Computed values

Within LDA, CaMg₂Sb₂ in P3̄m1, no. 164 (+2% (0001) biaxial strain) is found to have a calculated min. direct gap of 1.003 eV.

ZrSn₃S₇Se in P3m1, no. 156 was studied in DD-RSH-CAM, where its calculated min. direct gap equals 2.266 eV.